Ba$_{2}$CdH$_{6}$ (space group I4/mmm, tetragonal), Zn atom occupying a Cd lattice site, 1/5 substitution; PET-OMat-S (machine-learned potential); ΔE$_{sub}$: -0.5 eV
Zr3Te (space group P4/mmm), P substituting for Te, 1 in 8; HSE06; ΔE$_{sub}$: -0.3 eV
AgCN4H4 (space group P-1), Cd substituting for Ag, 1 in 4; rVV10 (remark: doubtful: the cell isn't fully relaxed); ΔE$_{sub}$: 0.3 eV
Ti$_{5}$Pd (space group Cmmm, orthorhombic), vanadium atom occupying a Ti lattice site (site 2 of 3), 1/20 substitution; PBEsol; ΔE$_{sub}$: 0.2 eV
AgCd$_{2}$InSe$_{4}$ (space group I$\bar{4}$2m, tetragonal), Hg atom occupying an Ag lattice site, 1/4 substitution; r²SCAN; ΔE$_{sub}$: 0.8 eV
Ga3Al3PAs5 (space group Pmm2), Hg substituting for Ga (next to 3 As and 1 P), 1 in 6; PET-OMat-S (machine-learned potential); ΔE$_{sub}$: 1.5 eV
Pd12AgSn3 (space group P4/mmm), Bi substituting for Sn (site 1 of 2), 1 in 6; PET-OMat-S (machine-learned potential); ΔE$_{sub}$: 1.0 eV
B20 PdAl, Ir atom occupying an Al lattice site, 1/16 substitution; HSE06; ΔE$_{sub}$: 3.0 eV
W$_{4}$Ag (space group I4/m, tetragonal), Mg atom occupying an Ag lattice site, 1/5 substitution; rMS-RPBEl (remark: doubtful: it includes the strain energy of another functional's geometry); ΔE$_{sub}$: -0.8 eV
Pt7In (space group Fm-3m), Sn substituting for In, 1 in 4; r²SCAN (remark: doubtful); ΔE$_{sub}$: 0.3 eV
stannite Cu$_{2}$HgSnS$_{4}$, Ni atom occupying a Cu lattice site, 1/8 substitution; PBEsol; ΔE$_{sub}$: 0.4 eV
Sn$_{3}$GeSi$_{6}$ (space group R3m, rhombohedral), In atom occupying a Sn lattice site (site 2 of 3), 1/12 substitution; r²SCAN; ΔE$_{sub}$: 0.2 eV
Cu$_{3}$AlTe$_{4}$ (space group P$\bar{4}$3m, cubic), Sn atom occupying an Al lattice site, 1/4 substitution; MACE-MPA-0 (machine-learned potential); ΔE$_{sub}$: 1.1 eV
Pb$_{2}$SeTe (space group Pmmn, orthorhombic), Sb atom occupying a Te lattice site, 1/8 substitution; PET-MAD-S 1.6 (machine-learned potential); ΔE$_{sub}$: 1.1 eV
Mg2ZnGa9 (space group P4/mmm), Cd substituting for Ga (site 3 of 4), 1 in 18; r²SCAN; ΔE$_{sub}$: 0.2 eV
CaYPt2 (space group Fm-3m), Ir substituting for Pt, 1 in 16; SevenNet-0 (machine-learned potential); ΔE$_{sub}$: 1.0 eV